Simulation summary

Within r2SCAN, the (103) face of strontium iron rhodium oxide (Sr<sub>3</sub>FeRhO<sub>7</sub>) (I4mm) (terminated by FeO over Sr) is found to have an electron work function of 4.50 eV.
The (101) face of CeAu4Cd2 (I4/mmm) (terminated by half a plane of Ce over Cd) was studied in r2SCAN, where its electron work function equals 3.35 eV.
Within r²SCAN+rVV10, antiperovskite Ba<sub>3</sub>SnO(111) surface (terminated by a half-occupied layer of O over Ba<sub>3</sub>Sn) is found to have an electron work function of 2.53 eV.
The (110) surface of Zr5AlSn2 (I4/mcm) (ending in Zr2Sn2 over 2 Zr) was studied in r2SCAN, where its electron work function equals 4.14 eV.
The (110) face of copper germanide (Cu<sub>4</sub>Ge) (I4/m) (terminated by Ge over Cu) was studied in r2SCAN, where its electron work function equals 4.93 eV.
intermetallic CoPd<sub>7</sub>(101) surface (I4/mmm) (terminated by a half-occupied layer of Co over Pd) was studied in r2SCAN, where its electron work function equals 4.77 eV.
Within r2SCAN, intermetallic NiPd<sub>5</sub>(100) surface (P4/mmm) (terminated by a half-occupied layer of Pd over NiPd<sub>2</sub>) is found to have an electron work function of 4.70 eV.
The (100) surface of TmBe13 (Fm-3c) (ending in half a plane of Tm over 2 Be) was studied in r2SCAN, where its electron work function equals 3.61 eV.
The (001) surface of MnAl (Pmma) (ending in Mn over 2 Al) was studied in r2SCAN, where its electron work function equals 4.38 eV.
Within r2SCAN, the (11-26) surface of La3Ir2 (R-3) (ending in La3Ir over La3Ir4) is found to have an electron work function of 2.62 eV.
intermetallic Li<sub>2</sub>Pt(10-10) surface (P6/mmm) (terminated by Li over Pt) was studied in r2SCAN, where its electron work function equals 2.70 eV.
The (0001) surface of Ba2MgIn6 (P-3m1) (ending in Mg over Ba) was studied in r2SCAN, where its electron work function equals 2.57 eV.
Within r²SCAN+rVV10, the (100) face of tantalum triselenide (TaSe<sub>3</sub>) (P2<sub>1</sub>/m) (terminated by a half-occupied layer of Se over a half-occupied layer of Se and Ta) is found to have an electron work function of 5.60 eV.
Within r2SCAN, the (10-11) surface of Hf2CN (R-3m) (ending in N over Hf) is found to have an electron work function of 4.36 eV.
Within r2SCAN, the (110) face of vanadium tungsten oxide (VWO<sub>4</sub>) (Cmmm) (terminated by O over W) is found to have an electron work function of 5.63 eV.
The (110) face of bismuth titanium oxide (Bi<sub>3</sub>TiO<sub>7</sub>) (C222<sub>1</sub>) (terminated by O over O and 2 O) was studied in r2SCAN, where its electron work function equals 6.54 eV.
Within r2SCAN, the (100) surface of Sc4C3 (I-43d) (ending in half a plane of C over 2 Sc) is found to have an electron work function of 2.52 eV.
Within r2SCAN, the (103) face of niobium monoarsenide (NbAs) (I4<sub>1</sub>md) (terminated by As over NbAs) is found to have an electron work function of 4.84 eV.
Within r2SCAN, the (001) surface of BaNiSn2Ge (I4mm) (ending in Ni over 2 Sn) is found to have an electron work function of 4.50 eV.
intermetallic SrCo<sub>2</sub>Sn<sub>8</sub>(010) surface (Cccm) (terminated by 2 Sn over 2 Sn and Sn) was studied in r2SCAN, where its electron work function equals 4.19 eV.
Within r2SCAN, beta-MgPd<sub>3</sub>(100) surface (Pm-3m) (terminated by MgPd over 2 Pd) is found to have an electron work function of 4.36 eV.
Within r2SCAN, intermetallic Ti<sub>2</sub>Cu<sub>3</sub>(101) surface (P4/nmm) (terminated by TiCu over TiCu and 2 Cu) is found to have an electron work function of 3.76 eV.
intermetallic Ca<sub>3</sub>Au(100) surface (Pnma) (terminated by Ca over Au) was studied in r2SCAN, where its electron work function equals 2.79 eV.
The (10-10) face of barium strontium palladium phosphide (BaSrPd<sub>2</sub>P<sub>2</sub>) (P-3m1) (terminated by P (out of PdP) over Pd (out of PdP) and BaSr) was studied in r2SCAN, where its electron work function equals 4.53 eV.
Within r2SCAN, intermetallic Y<sub>2</sub>Mg<sub>3</sub>Ag<sub>2</sub>(31-1) surface (C2/m) (terminated by Ag over Y) is found to have an electron work function of 3.61 eV.
Within r2SCAN, L12 MnPt<sub>3</sub>(110) surface (Pm-3m) (terminated by MnPt over 2 Pt) is found to have an electron work function of 4.61 eV.
The (101) surface of Mn2RuSn (I-4m2) (ending in Mn over Sn) was studied in r2SCAN, where its electron work function equals 3.42 eV.
Within r2SCAN, the (001) surface of RhCuGa2 (Cmme) (ending in half a plane of Ga over Rh) is found to have an electron work function of 4.58 eV.
cubic perovskite strontium cobaltate(210) surface (terminated by O (out of CoO<sub>2</sub>) over Sr (out of SrO) and CoO<sub>2</sub>) was studied in r2SCAN, where its electron work function equals 4.68 eV.
The (110) face of zinc manganese telluride (ZnMn<sub>2</sub>Te<sub>4</sub>) (Fd-3m) (terminated by Te over Mn) was studied in r²SCAN+rVV10, where its electron work function equals 5.12 eV.
The (011) face of scandium germanide (Sc<sub>2</sub>Ge<sub>3</sub>) (Immm) (terminated by a half-occupied layer of Ge over Sc) was studied in r2SCAN, where its electron work function equals 4.16 eV.
intermetallic ScAg<sub>2</sub>(101) surface (I4/mmm) (terminated by Ag over Ag) was studied in r2SCAN, where its electron work function equals 3.88 eV.